DFT results

With LAK on r2SCAN geometries, we obtain for a Ga atom (bonded to 4 O at 1.80 to 1.88 Å) (the lower in coupling of 2 such) in amorphous Ga-Zn oxide (Ga:Zn = 1:2) (defect-free, quenched sample 3) (remark: such values missed their lab check; a learned potential made the glass) a ⁷¹Ga QCC (C_Q) of -12.6 MHz.

Calculations on a Ga atom (bonded to 4 O; 3.25 Å from the defect) at an O vacancy holding one H (charge -1; as H on metal; the missing O was bonded to 1 In and 2 Ga; nearest metals Ga at 1.7 Å, In at 1.8 Å, Ga at 2.2 Å, Ga at 3.2 Å and Ga at 3.3 Å) in amorphous In-Ga oxide (In:Ga = 1:5) with HSE06 on r2SCAN geometries (remark: such values missed their lab check; a learned potential made the glass; metals trap two of the electrons, and in HSE06 such forms are almost never as stable as charge +1) yield a ⁷¹Ga QCC (C_Q) of 12.0 MHz.

Calculations on a Ga atom (bonded to 5 O at 1.83 to 2.19 Å) in amorphous oxide of Ga and Zn in the atomic ratio 5:1 (undefected host, quenched structure no. 4) with r2SCAN with semicore states (remark: such values missed their lab check; a learned potential made the glass) yield a ⁷¹Ga QCC (C_Q) of 21.4 MHz.

Calculations on a Ga atom (neighbours O at 1.90, 1.90, 1.90 and 2.14 Å; H at 1.68 Å; nearest metal Zn at 2.85 Å; 1.68 Å from the defect) at interstitial H (charge -1; as H on metal; nearest metals Ga at 1.7 Å, Zn at 1.9 Å, Zn at 2.6 Å, Ga at 3.1 Å and Ga at 3.3 Å) in In-Ga-Zn oxide (amorphous, 1:4:1 metal atomic ratio) with HSE06 on r2SCAN geometries (remark: such values missed their lab check; a learned potential made the glass; usually not the lowest form at this charge) yield a ⁷¹Ga QCC (C_Q) of 18.4 MHz and an asymmetry η$_Q$ of the quadrupole coupling tensor of 0.80.

Calculations on a Ga atom (bonded to 4 O; 3.28 Å from the defect) at an O vacancy with one H 3.4 Å away (charge -1; as H on metal; the missing O was bonded to 3 In and 1 Ga; the metals nearest to the vacant site are Ga at 1.5 Å, Zn at 1.9 Å, Ga at 2.2 Å, Zn at 3.2 Å and Ga at 3.3 Å) in amorphous form of InGaZnO$_4$ with HSE06 on r2SCAN geometries (remark: such values missed their lab check; a learned potential made the glass; metals trap two of the electrons, and in HSE06 such forms are almost never as stable as charge +1) yield a ⁷¹Ga QCC (C_Q) of 11.9 MHz.

With LAK on r2SCAN geometries, we obtain for a Ga atom (bonded to 5 O; 3.73 Å from the defect) at an O vacancy holding one H (charge +1; as H on metal; the missing O was bonded to 3 Ga; nearest metals Ga at 1.7 Å, Ga at 1.9 Å, Ga at 2.3 Å, Ga at 3.0 Å and Ga at 3.7 Å) in amorphous Ga2O3 (remark: such values missed their lab check; a learned potential made the glass) a ⁷¹Ga QCC (C_Q) of 18.0 MHz.

Calculations on a Ga atom (bonded to 5 O; to 4 O without the defect; 2.43 Å from the defect) at interstitial H (charge -1; as a hydroxyl; nearest metals Ga at 2.4 Å, Zn at 2.7 Å, Ga at 2.8 Å, Ga at 3.0 Å and Ga at 3.0 Å) in amorphous oxide of Ga and Zn in the atomic ratio 2:1 with HSE06 on r2SCAN geometries (remark: such values missed their lab check; a learned potential made the glass; metals trap two of the electrons) yield a ⁷¹Ga QCC (C_Q) of 16.0 MHz.

Calculations on a Ga atom (bonded to 5 O; 2.59 Å from the defect) at interstitial H (charge -1; as a hydroxyl; nearest metals Ga at 2.4 Å, Ga at 2.6 Å, Ga at 2.6 Å, In at 2.7 Å and In at 3.4 Å) in amorphous oxide of In and Ga in the atomic ratio 1:1 with r2SCAN meta-GGA (remark: such values missed their lab check; a learned potential made the glass; metals trap two of the electrons, and in HSE06 such forms are almost never as stable as charge +1) yield a ⁷¹Ga QCC (C_Q) of 14.4 MHz and an asymmetry η$_Q$ of the quadrupole coupling tensor of 0.64.

With r2SCAN with semicore states, we obtain for a Ga atom (bonded to 4 O at 1.80 to 1.87 Å) in In-Ga-Zn oxide (amorphous, 1:3:6 metal atomic ratio) (undefected host, quenched structure no. 6) (remark: such values missed their lab check; a learned potential made the glass) a ⁷¹Ga QCC (C_Q) of 20.4 MHz.

With HSE06 on r2SCAN geometries, we obtain for a Ga atom (with a share of the trapped electrons; neighbours O at 1.96, 1.96 and 1.99 Å; nearest metal Zn at 2.32 Å; 2.84 Å from the defect) at interstitial H (charge -1; as a hydroxyl; nearest metals In at 2.6 Å, Ga at 2.8 Å, In at 2.9 Å, Ga at 3.0 Å and In at 3.1 Å) in In-Ga-Zn oxide (amorphous, 2:3:1 metal atomic ratio) (remark: such values missed their lab check; a learned potential made the glass; metals trap two of the electrons, and in HSE06 such forms are almost never as stable as charge +1; includes a lasting rearrangement of the glass) a ⁷¹Ga QCC (C_Q) of -32.8 MHz and an asymmetry η$_Q$ of the quadrupole coupling tensor of 0.49.

With LAK on r2SCAN geometries, we obtain for a Ga atom (bonded to 5 O; 3.96 Å from the defect) at an O vacancy holding two H (charge 0; as two H on metals; the missing O was bonded to 3 Ga; nearest metals Ga at 1.9 Å, Ga at 2.3 Å, Ga at 2.7 Å, Ga at 3.0 Å and Ga at 3.3 Å) in amorphous oxide of In and Ga in the atomic ratio 1:2 (remark: such values missed their lab check; a learned potential made the glass; includes a lasting rearrangement of the glass) a ⁷¹Ga QCC (C_Q) of -25.7 MHz.

Calculations on a Ga atom (bonded to 3 O and 1 H; to 4 O without the defect; 1.54 Å from the defect) at an O vacancy holding one H (charge -1; as H on metal; the missing O was bonded to 1 In, 1 Ga and 1 Zn; nearest metals Ga at 1.5 Å, Zn at 1.9 Å, In at 2.0 Å, Zn at 3.4 Å and Zn at 3.7 Å) in amorphous In-Ga-Zn oxide (In:Ga:Zn = 2:1:2) with LAK on r2SCAN geometries (remark: such values missed their lab check; a learned potential made the glass; it may ionize in a larger cell; metals trap two of the electrons, and in HSE06 such forms are almost never as stable as charge +1) yield a ⁷¹Ga QCC (C_Q) of -12.0 MHz.